First-principles data

With PET-OMat-S (machine-learned potential), we obtain for Co substituting for Ag in AgIn3 (P63/mmc) (1 in 6) an energy of substitution of 1.1 eV. Calculations on Si5C3SnGe (Cm) with r2SCAN yield a formation energy of 0.3 eV atom⁻¹. With PBE, we obtain for Al_{Si} (site 3 of 3) in HfSiC2 (P3m1) (substituted fraction x = 1/9) (remark: doubtful) a total magnetization of the cell of 0.477 μ_B and a largest atomic spin magnetic moment of 0.023 μ_B. With PBE+D3(BJ), we obtain for Bi substituting for Se (next to 2 Ti and 1 Zr) in ZrTiSe4 (P2/m) (under -1.5% of biaxial strain in the (100) plane, 25% Bi) a D(E) averaged from about 0.4 eV below to about 0.4 eV above EF of 0.547 states/eV per atom. Calculations on the (100) facet of γ-CuTi (P4/nmm) (9.4 Å thick) with PBEsol yield a calculated band gap of 0.0 eV. Calculations on NbTa (P2_1/m) with PBEsol yield a formation energy of 0.0 eV atom⁻¹. Calculations on the (111) facet of Fe (Im-3m) (12.7 Å thick) with PBEsol yield a D(E) averaged from about 0.2 eV below to about 0.2 eV above EF of 1.122 states/eV per atom, a DOS spin polarization near EF of 31.70 % and a largest atomic spin magnetic moment of 2.749 μ_B. With r2SCAN, we obtain for Cl_{O} (site 2 of 2) in a sheet of MoO2Br2 (25% Cl substitution) a calculated largest Eg near the Fermi energy of 0.875 eV and a calculated highest occupied to lowest unoccupied eigenvalue gap of 0.303 eV.